First-principles data

crystal  space group  functional  remark  result
In0.0625Ga0.9375N/Al0.125Ga0.875N on GaN(0001)  -  HSE06 + spin-orbit coupling  this method failed a lab check: barrier for holes  valence band lineup (In$_{0.0625}$Ga$_{0.9375}$N measured from Al$_{0.125}$Ga$_{0.875}$N) 0.184 eV
Au (111)–monolayer GeSe interface  -  r2SCAN+rVV10  -  unrelaxed W$_{sep}$ 0.933 J m-2; interlayer spacing at the contact 2.74 angstrom; work function Φ of the contact 5.27 eV; VL shift on addition of the two-dimensional layer -0.626 eV
Cs$_2$TeCl$_6$ (100) deposited on ScN (100)  -  r2SCAN+rVV10  -  work of separation W$_{sep}$ 0.227 J m-2; shortest interfacial contact distance 2.86 angstrom; interface dipole Δ -0.786 eV
P63/mmc Cd(10-10) on P63/mmc AuSn(10-10)  -  r2SCAN+rVV10  -  work of separation W$_{sep}$ 1.16 J m-2; shortest interfacial contact distance 2.84 angstrom; work function difference (Cd minus AuSn) -0.379 eV
R-3m LiRhO2(10-14) on C2/m Ga2O3(100), fit 2  -  r2SCAN+rVV10  -  work of separation W$_{sep}$ 2.29 J m-2; shortest interfacial contact distance 1.98 angstrom; interface dipole Δ -0.389 eV
Si/Si0.84375Ge0.15625 on Si0.25Ge0.75(001)  -  HSE06 + spin-orbit coupling  -  conduction band lineup (Si$_{0.84375}$Ge$_{0.15625}$ measured from Si) 0.125 eV; valence band lineup (Si measured from Si$_{0.84375}$Ge$_{0.15625}$) -0.0745 eV; calculated band gap E$_g$ of Si 0.627 eV; calculated band gap E$_g$ of Si$_{0.84375}$Ge$_{0.15625}$ 0.678 eV
Zr2Al  I4/mcm  DFT-r2SCAN  -  formation energy from the elements -0.36 eV/atom
Fm-3m HfN(100) on I-4 BAsO4(100)  -  r2SCAN+rVV10  this method failed a lab check: work of separation  work of separation W$_{sep}$ 3.19 J m-2
ordered Hf$_{0.25}$Zr$_{0.75}$  P6$_3$/mmc  DFT-r2SCAN  -  incompressibility 99 GPa
LuIr$_2$ (100) deposited on Ca$_3$Ti$_2$O$_7$ (100)  -  r2SCAN+rVV10  -  shortest interfacial contact distance 2.00 angstrom; interface dipole Δ 2.34 eV
Os$_3$Ga on amorphous HfSiO$_4$  -  r2SCAN with HSE06 band edges  a learned potential made the glass; doubtful  Schottky barrier Φ$_p$ 4.60 eV
CuPN$_2$ (110) deposited on ZrSe$_2$ (0001)  -  r2SCAN+rVV10  -  work of separation W$_{sep}$ 0.514 J m-2; shortest interfacial contact distance 2.47 angstrom; interface dipole Δ 0.0870 eV